Calculated properties

Task: estimate the DFT-PBEsol result for Th diffusion along the coincidence interface of Ir(111) with bcc Ta(110) (6:5 lattice match, 19.5° rotation, strains of 0.8% and -1.3% in Ta) (remark: the same calculation in r2SCAN missed its lab check; an idealized interface).
Answer: energy of the substitutional Th above the most stable state of Th there 0.00 eV and energy of the pair of substitutional Th and a vacancy on Ir sites above the most stable state of Th there 0.15 eV